First-principles data

| crystal | system | functional | remark | E<sub>vac</sub>(P+ face) − E<sub>vac</sub>(P− face) [eV] |
|---|---|---|---|---|
| a free-standing (001) film of 6 cation layers cut from polar orthorhombic (Pca21) Hf0.5Zr0.5O2 | polar axis c, Hf and Zr in alternate planes, with 4 H2O taken up on each face per 26 Å² cell, faces named by its polarization as cut | LDA on r2SCAN+rVV10 geometries | not checked against measurements; the film left that phase as it relaxed, and what it became depends on the search; some molecules are loosely bound and turn easily; sensitive to the arrangement of H | -1.55 |
| freestanding (111)-oriented HfO<sub>2</sub> thin film 5 cation layers thick, cut from the ferroelectric orthorhombic Pca2_1 phase | polar axis: c, cell: 1x2 (90 Å²), adsorbates: OH⁻ (positive face) and H⁺ (negative face), pairs per cell: 3 | PBEsol on r2SCAN+rVV10 geometries | not checked against measurements; sensitive to the arrangement of H | 0.91 |